## Ta(110) under 1.5% of biaxial compression
r²SCAN+rVV10 results
d-band centre of top-layer Ta relative to the Fermi level: 1.24 eV